non-crystalline InGaZnO4 formed by cooling at 3 kelvin per picosecond, O atom (bonded to 2 In, 1 Ga and 1 Zn; to 2 In and 2 Zn without the defect; 2.67 Å from the defect) at interstitial H (charge -1; as H on metal; nearest metals In at 1.9 Å, Zn at 1.9 Å, Zn at 2.5 Å, In at 3.2 Å and In at 3.3 Å)
functional: r²SCAN
remark: not checked against measurements; a learned potential made the glass; usually not the lowest form at this charge; includes a lasting rearrangement of the glass; without the cell's charged background, about 0.2 eV higher per unit of positive charge; with the core hole its sign may differ
initial-state O 1s binding-energy shift (relative to its element's mean in the defect-free film): -0.21 eV
initial-state O 1s binding-energy shift (relative to the same atom without the defect): -0.02 eV